Task: estimate the RS-DDH result for Be$_{3}$MgSeTe$_{3}$ [R3m] (-0.8% axial strain in the [0001] direction).
Answer: computed E$_{g}$^dir 2.649 eV

Q: What does r2SCAN+rVV10 give for Re$_{2}$S$_{3}$Te [Pm] (remark: doubtful: it includes the strain energy of another functional's geometry)?
A: The formation energy from the elements is -0.35 eV/atom.

Task: estimate the SOGGA11 result for Li$_{2}$InGaSe$_{4}$ [I$\bar{4}$] (+1% axial strain in the [001] direction).
Answer: computed VBM–CBM gap 2.81 eV

Task: estimate the DFT (r2SCAN) result for MgCd$_{2}$Te$_{3}$ [Cmc2$_{1}$] (uniaxial strain ∥ [001]: -2.25%, transverse dimensions constant) (remark: without LO-TO splitting).
Answer: maximum zone-center phonon frequency (no LO-TO splitting) 257 1/cm

Task: estimate the DFT (PBEsol) result for Hf$_{4}$SiP [I422].
Answer: lowest ω$_{opt}$(Γ) (< 0 if imaginary) 116.8 1/cm, basal-plane resistivity due to electron-phonon scattering at 300 K 43.17 μΩ·cm, phonon-limited electrical resistivity ρ$_{c}$ at 300 K 8.773 μΩ·cm, λ 0.198 and electronic mean free path at T = 300 K 11.67 nm

Task: estimate the DFT (r2SCAN) result for AgCuMgSiTe$_{4}$ [I$\bar{4}$].
Answer: m$_{h}$* (harmonic average over directions) 0.283 mₑ

Q: What does SevenNet-0 (machine-learned potential) give for VIrRh [P6$_{3}$/mmc] (remark: without LO-TO splitting)?
A: The maximum zone-center phonon frequency (no LO-TO splitting) is 201 1/cm.

Task: estimate the hybrid DFT (HSE06) result for Sc$_{3}$CoAl$_{3}$Ge$_{2}$ [P$\bar{6}$2m] ((10$\bar{1}$0)-plane biaxial strain: +1%).
Answer: DOS within ~0.2 eV of E$_{F}$ 0.210 states/eV per atom, strain energy E$_{s}$ 2.537 meV per atom and mean in-plane stress (negative in compression) 2.355 GPa

Task: estimate the DFT (PBEsol) result for Ag$_{3}$VS$_{2}$Se$_{2}$ [Cmm2] (in the Na$_{3}$VS$_{2}$Se$_{2}$ lattice).
Answer: lowest ω$_{opt}$(Γ) (< 0 if imaginary) -81.35 1/cm

Q: What does AM05 give for Cs$_{2}$HfCl$_{4}$Br$_{2}$ [C2/m] ((100)-plane biaxial strain: +2%)?
A: The computed E$_{g}$^dir is 3.715 eV.

Q: What does DFT (r2SCAN) give for Rb$_{2}$LiTlI$_{4}$ [P2/m]?
A: The computed E$_{g}$^dir is 3.826 eV.

Task: estimate the MACE-MPA-0 (machine-learned potential) result for CaScSe2 [P4/mmm].
Answer: lowest ω$_{opt}$(Γ) (< 0 if imaginary) 84.62 1/cm